Simulation summary

Calculations on H3S2 (space group P1, No. 1) with HSE06+D3(BJ) yield a computed band gap of 4.98 eV.
With HSE06, we obtain for GaB2N2As (space group Fmm2, No. 42) a computed band gap of 1.54 eV.
With HSEsol, we obtain for Mg3PdAu5Zn3 (space group Imm2, No. 44) (+1% uniaxial strain parallel to [100]) a computed band gap of 0.00 eV.
With HSE06, we obtain for Ag3VO4 (space group P-43m, No. 215) (lattice fixed to that of Ag3PO4) a computed band gap of 1.57 eV.